Calculated properties

We ran HSE06 on BaInSnH (P3m1, trigonal) and found that its theoretical band gap is 0.9 eV.
We ran HSE06 on a Sc<sub>2</sub>Hf<sub>2</sub>Zr(10-11) slab (R-3m, rhombohedral) (8.2 Å thin film) and found that its theoretical band gap is 0.0 eV.
When a SrHfP<sub>2</sub>(11-20) slab (R3m, rhombohedral) (11.5 Å thin film) is calculated with SCAN+rVV10 (remark: doubtful: the gap is so narrow that the bands may be crossed or inverted), the theoretical band gap is 0.1 eV.
We ran HSE06 on an AuCu<sub>3</sub>Sn<sub>2</sub>Bi<sub>2</sub>(11-20) slab (P3m1, trigonal) (10.7 Å thin film) and found that its theoretical band gap is 0.0 eV.
We ran PBE0 on Cd4STe3 (P-43m) and found that its theoretical band gap is 2.0 eV.
When ordered AgInTe<sub>0.5</sub>S<sub>1.5</sub> (C2, monoclinic) is calculated with HSE06@PBE, the theoretical band gap is 1.2 eV.
When the (001) surface of MnSe2O5 (C2/c) (12.7 Å film) is calculated with PBEsol+DMFT, the theoretical band gap is 3.5 eV.
We ran HSE06 on Au<sub>3</sub>In<sub>4</sub>Sb<sub>2</sub> (Immm, orthorhombic) and found that its theoretical band gap is 0.0 eV.
When the (10-11) facet of Mn₆YGe₆ (P6/mmm) (11.6 Å slab) is calculated with r2SCAN, the theoretical band gap is 0.0 eV.
We ran HSE06 on WTiSi<sub>2</sub>C<sub>4</sub> (P3m1, trigonal) and found that its theoretical band gap is 0.0 eV.
When InAl3P2SbAs (Cm) is calculated with HSE06, the theoretical band gap is 1.6 eV.
We ran r2SCAN+rVV10 on a MgFe<sub>2</sub>(10-10) slab (P6<sub>3</sub>/mmc, hexagonal) (8.3 Å thin film) and found that its theoretical band gap is 0.0 eV.
We ran HSEsol+SOC on YSc<sub>2</sub>S<sub>3</sub> (P-3m1, trigonal) and found that its theoretical band gap is 0.0 eV.
We ran r2SCAN on a film, in (10-10) orientation, of FePt<sub>2</sub> (≈15 Å thick, Fe → Os substitution at the outermost Fe sites) and found that its theoretical band gap is 0.0 eV.
We ran sX-LDA on an ordered SrAuP<sub>0.5</sub>As<sub>0.5</sub>(11-20) slab (P-6m2, hexagonal) (11.0 Å thin film) and found that its theoretical band gap is 0.2 eV.
When a ScTi<sub>2</sub>Co<sub>3</sub>(110) slab (P4/mmm, tetragonal) (8.4 Å thin film) is calculated with r2SCAN+rVV10 (remark: doubtful), the theoretical band gap is 0.0 eV.